1. SiO₂ on Si₀.₇₅Ge₀.₂₅(001) strained to the silicon lattice, Si dangling bond (backed by two Si and one Ge, a model of the Pb1 centre) near the interface, 1.0 Å into the Si0.75Ge0.25 from interface 1, total charge +1, reaction: Si-H + H on an anion → bare Si + H2: r²SCAN (remark: one path at one site in one model; the H2 is bound to the site; the reactants have a lower arrangement; only H's modes are counted; the same calculation in HSE06 missed its lab check) zero-point correction to the forward barrier (with hydrogen) -0.114 eV, zero-point correction to the forward barrier (with deuterium) -0.080 eV, zero-point correction to the reverse barrier (with hydrogen) -0.015 eV, zero-point correction to the reverse barrier (with deuterium) -0.010 eV, zero-point correction to the reaction energy (with hydrogen) -0.099 eV, zero-point correction to the reaction energy (with deuterium) -0.070 eV
2. a Ge dangling bond (backed by three Ge) near the interface of GeO2 on Ge(001), 1.5 Å into the Ge from interface 2, total charge 0, reaction: Ge• + HF → Ge-F + H: r²SCAN (remark: one path at one site in one model; the released atom ends up bonded, not free; more than one step, with one saddle converged; the reactants have a lower arrangement; only H's modes are counted, with one too many at the saddle; not checked against measurements) zero-point correction to the forward barrier (with hydrogen) -0.108 eV, zero-point correction to the forward barrier (with deuterium) -0.077 eV, zero-point correction to the reverse barrier (with hydrogen) 0.033 eV, zero-point correction to the reverse barrier (with deuterium) 0.023 eV, zero-point correction to the reaction energy (with hydrogen) -0.141 eV, zero-point correction to the reaction energy (with deuterium) -0.100 eV
3. regular silicon-silicon bond close to the Si(001)/nitrided SiO₂ interface, 1.2 Å into the Si from interface 1, total charge +1, reaction: Si-H-Si → Si-Si + H on a nearby anion: r²SCAN (remark: one path at one site in one model; only H's modes are counted; not checked against measurements) zero-point correction to the forward barrier (with hydrogen) -0.027 eV, zero-point correction to the forward barrier (with deuterium) -0.019 eV, zero-point correction to the reverse barrier (with hydrogen) -0.180 eV, zero-point correction to the reverse barrier (with deuterium) -0.127 eV, zero-point correction to the reaction energy (with hydrogen) 0.153 eV, zero-point correction to the reaction energy (with deuterium) 0.108 eV
4. vacant O site near the boundary between non-crystalline HfO₂ and non-crystalline Al₂O₃, 5.0 Å into the amorphous Al2O3 from interface 1, total charge +2, reaction: H in the O vacancy + H on a nearby anion → the vacancy + H2: r²SCAN (remark: one path at one site in one model; only H's modes are counted, with one too many at the saddle; not checked against measurements) zero-point correction to the forward barrier (with hydrogen) -0.056 eV, zero-point correction to the forward barrier (with deuterium) -0.039 eV, zero-point correction to the reverse barrier (with hydrogen) -0.073 eV, zero-point correction to the reverse barrier (with deuterium) -0.052 eV, zero-point correction to the reaction energy (with hydrogen) 0.017 eV, zero-point correction to the reaction energy (with deuterium) 0.012 eV
5. threefold-coordinated Ga atom with one dangling bond and three N neighbours, near the interface between Si₃N₄ and the polar faces of Al₀.₂₅Ga₀.₇₅N, 0.6 Å into the Al0.25Ga0.75N from interface 1, the metal face, (0001), of Al0.25Ga0.75N against Si3N4, total charge 0, reaction: Ga• + H2O → Ga-OH + H: r²SCAN (remark: one path at one site in one model; the bonds that change differ from those named; a higher saddle may be missing; the products have a lower arrangement; only H's modes are counted; not checked against measurements) zero-point correction to the forward barrier (with hydrogen) -0.242 eV, zero-point correction to the forward barrier (with deuterium) -0.171 eV, zero-point correction to the reverse barrier (with hydrogen) -0.042 eV, zero-point correction to the reverse barrier (with deuterium) -0.030 eV, zero-point correction to the reaction energy (with hydrogen) -0.200 eV, zero-point correction to the reaction energy (with deuterium) -0.142 eV
6. near-interfacial V_O in Si₀.₅Ge₀.₅(001)/SiO₂/HfO₂ (Si₀.₅Ge₀.₅ pseudomorphic to Si), 0.3 Å into the Si0.5Ge0.5 from interface 1, the upper (001) face of Si0.5Ge0.5 against SiO2, total charge 0, reaction: Si-Si + H2 → Si-H + H-Si: r²SCAN (remark: one path at one site in one model; only H's modes are counted; not checked against measurements) zero-point correction to the forward barrier (with hydrogen) -0.042 eV, zero-point correction to the forward barrier (with deuterium) -0.029 eV, zero-point correction to the reverse barrier (with hydrogen) -0.096 eV, zero-point correction to the reverse barrier (with deuterium) -0.068 eV, zero-point correction to the reaction energy (with hydrogen) 0.055 eV, zero-point correction to the reaction energy (with deuterium) 0.039 eV
7. Ga dangling bond (back-bonds to two As and one O) near Al₂O₃ on In₀.₅Ga₀.₅As(001) with a cation-terminated surface, 0.5 Å into the In0.5Ga0.5As from interface 2, the lower cation-terminated (001) face of In0.5Ga0.5As against Al2O3, total charge 0, reaction: Ga-H + H2O → Ga-OH + H2: r²SCAN (remark: one path at one site in one model; an end point may not be fully relaxed; more than one step, with one saddle converged; the path dips below its end; the products have a lower arrangement; only H's modes are counted, with one too many at the saddle; not checked against measurements) zero-point correction to the forward barrier (with hydrogen) -0.046 eV, zero-point correction to the forward barrier (with deuterium) -0.032 eV, zero-point correction to the reverse barrier (with hydrogen) 0.083 eV, zero-point correction to the reverse barrier (with deuterium) 0.059 eV, zero-point correction to the reaction energy (with hydrogen) -0.129 eV, zero-point correction to the reaction energy (with deuterium) -0.091 eV
8. an O vacancy near the interface of amorphous SiO2 on amorphous InGaZnO4 (model 2), 1.3 Å into the amorphous InGaZnO4 from interface 2, total charge +1, reaction: H in the O vacancy → the vacancy + H on a nearby anion: r²SCAN (remark: one path at one site in one model; the products have a lower arrangement; only H's modes are counted, with one too many at the saddle; not checked against measurements) zero-point correction to the forward barrier (with hydrogen) 0.104 eV, zero-point correction to the forward barrier (with deuterium) 0.074 eV, zero-point correction to the reverse barrier (with hydrogen) -0.029 eV, zero-point correction to the reverse barrier (with deuterium) -0.021 eV, zero-point correction to the reaction energy (with hydrogen) 0.133 eV, zero-point correction to the reaction energy (with deuterium) 0.094 eV
9. near-interface Si dangling bond (back bonds: 2 N, 1 O) in Si₄O₅N₂ on Si(001), 1.9 Å into the amorphous Si4O5N2 from interface 1, total charge 0, reaction: Si• + NH3 → Si-NH2 + H: r²SCAN (remark: one path at one site in one model; the bonds that change differ from those named; the released atom ends up bonded, not free; only H's modes are counted; not checked against measurements) zero-point correction to the forward barrier (with hydrogen) -0.223 eV, zero-point correction to the forward barrier (with deuterium) -0.158 eV, zero-point correction to the reverse barrier (with hydrogen) -0.087 eV, zero-point correction to the reverse barrier (with deuterium) -0.061 eV, zero-point correction to the reaction energy (with hydrogen) -0.137 eV, zero-point correction to the reaction energy (with deuterium) -0.097 eV
10. a regular C-C bond near the interface of SiO2 on the polar faces of 4H-SiC (model 4), 1.1 Å into the 4H-SiC from interface 1, the Si face, (0001), of 4H-SiC against SiO2, total charge 0, reaction: C-C + H2 → C-H + H-C: r²SCAN (remark: one path at one site in one model; only H's modes are counted; not checked against measurements) zero-point correction to the forward barrier (with hydrogen) 0.020 eV, zero-point correction to the forward barrier (with deuterium) 0.014 eV, zero-point correction to the reverse barrier (with hydrogen) -0.225 eV, zero-point correction to the reverse barrier (with deuterium) -0.159 eV, zero-point correction to the reaction energy (with hydrogen) 0.244 eV, zero-point correction to the reaction energy (with deuterium) 0.173 eV
11. Si₂N₂O/Si(001), Si dangling bond (backed by three Si, a centre of the Pb family) near the interface, 0.8 Å into the Si from interface 1, total charge +1, reaction: among the atoms of Si-H + H in a bond of the channel, a step that breaks Si-H and forms Si-Si and H-H: r²SCAN (remark: one path at one site in one model; a more direct path may be much lower; only H's modes are counted; the same calculation in HSE06 missed its lab check) zero-point correction to the forward barrier (with hydrogen) -0.056 eV, zero-point correction to the forward barrier (with deuterium) -0.040 eV, zero-point correction to the reverse barrier (with hydrogen) -0.053 eV, zero-point correction to the reverse barrier (with deuterium) -0.038 eV, zero-point correction to the reaction energy (with hydrogen) -0.003 eV, zero-point correction to the reaction energy (with deuterium) -0.002 eV
12. vacant O site near the boundary between non-crystalline HfO₂ and non-crystalline In₃GaZn₂O₈, 6.3 Å into the amorphous In3GaZn2O8 from interface 2, total charge +2, reaction: H in the O vacancy + H on a nearby anion → the vacancy + H2: r²SCAN (remark: one path at one site in one model; the products have a lower arrangement; only H's modes are counted, with one too many at the saddle; not checked against measurements) zero-point correction to the forward barrier (with hydrogen) -0.115 eV, zero-point correction to the forward barrier (with deuterium) -0.081 eV, zero-point correction to the reverse barrier (with hydrogen) -0.005 eV, zero-point correction to the reverse barrier (with deuterium) -0.004 eV, zero-point correction to the reaction energy (with hydrogen) -0.109 eV, zero-point correction to the reaction energy (with deuterium) -0.077 eV